Calculated properties

According to r2SCAN meta-GGA, Sc2Pd2Zn (space group Immm) has an enthalpy of formation of -0.8 eV per atom.
At the r2SCAN meta-GGA level, ordered Zr0.5Ti0.5V5 (space group C2/m) shows an enthalpy of formation of 0.1 eV per atom.
According to DFT (PBEsol), Li4AgCl5 (space group R-3m) has an enthalpy of formation of -1.6 eV per atom.
At the PET-OMat-S (machine-learned potential) level, AuNi2Zn (space group I-4m2) shows an enthalpy of formation of -0.1 eV per atom.
At the DFT (PBEsol) level, Mg3Hf2ZrIr3Al3 (space group Imm2) shows an enthalpy of formation of -0.6 eV per atom.
According to r2SCAN meta-GGA, V3S3SeTe2 (space group Cm) (remark: doubtful: it includes the strain energy of another functional's geometry) has an enthalpy of formation of -0.8 eV per atom.
At the AM05 level, Ti2Sn (space group P63/mmc) shows an enthalpy of formation of -0.4 eV per atom.
According to DFT-LDA, ordered Hg0.25Zn0.75Se0.25Te0.75 (space group R3m) (remark: doubtful: it includes the strain energy of another functional's geometry) has an enthalpy of formation of -0.3 eV per atom.
According to r2SCAN meta-GGA, Rh2Al2Sn (space group P-3m1) has an enthalpy of formation of -0.7 eV per atom.
According to rSCAN, CsRbTe (space group P42/mmc) has an enthalpy of formation of -1.2 eV per atom.
At the DFT-LDA level, ordered NbSe0.75S1.25 (space group Cm) (remark: doubtful: it includes the strain energy of another functional's geometry) shows an enthalpy of formation of -1.1 eV per atom.
At the DFT-LDA level, Ca3V2O8 (calcium orthovanadate) (space group C2/m) shows an enthalpy of formation of -3.2 eV per atom. Experiment gives Ca3V2O8 (R3c) a formation enthalpy of -3782.5 kJ/mol (298 K).